Calculated properties

Task: estimate the SevenNet-l3i5 (machine-learned potential) result for InAl₄AsSb₄ (R3m, rhombohedral).
Answer: Hill shear modulus 16.92 GPa, Young's modulus (Voigt–Reuss–Hill average) 45.29 GPa, C11 70.39 GPa, C12 34.91 GPa, C13 33.00 GPa and C33 79.04 GPa

Task: estimate the Stillinger-Weber (force field) result for HgZnSSe (P222₁, orthorhombic).
Answer: Hill shear modulus 26.11 GPa, Young's modulus (Voigt–Reuss–Hill average) 69.67 GPa and Poisson's ratio from the Hill-averaged bulk and shear moduli 0.334

Task: estimate the PET-OMat-S (machine-learned potential) result for TiNb₃Co₄Cu₂ (Amm2, orthorhombic).
Answer: Hill shear modulus 54.27 GPa, Young's modulus (Voigt–Reuss–Hill average) 147.6 GPa, highest zone-center phonon frequency of the computed cell 293.7 cm-1, Poisson's ratio from the Hill-averaged bulk and shear moduli 0.360, isotropic aggregate VP 5.505 km/s and shear sound speed (polycrystalline) 2.578 km/s

Q: What does PBEsol give for Cd₃Al₂GaBi₃Te₃ (Cm, monoclinic)?
A: The Hill shear modulus is 18.20 GPa, the Young's modulus (Voigt–Reuss–Hill average) is 47.63 GPa, the highest zone-center phonon frequency of the computed cell is 290.6 cm-1, the energy relative to the composition-weighted average of CdAlBiTe and CdGaBiTe in their R3m forms is 1.121 meV atom⁻¹, the Poisson's ratio from the Hill-averaged bulk and shear moduli is 0.309 and the isotropic aggregate VP is 3.263 km/s.